Simulation summary

* InGaZnO₄ (amorphous), Zn atom (bonded to 4 O; 3.28 Å from the defect) at interstitial H (charge -1; as H on metal; nearest metals In at 1.9 Å, In at 2.0 Å, Zn at 3.3 Å, Zn at 3.3 Å and Ga at 3.3 Å): r2SCAN meta-GGA (remark: not checked against measurements; a learned potential made the glass; usually not the lowest form at this charge; without the cell's charged background, about 0.2 eV higher per unit of positive charge; with the core hole its sign may differ) initial-state Zn 1s binding-energy shift (relative to its element's mean in the defect-free film) -0.27 eV, initial-state Zn 1s binding-energy shift (relative to the same atom without the defect) -0.17 eV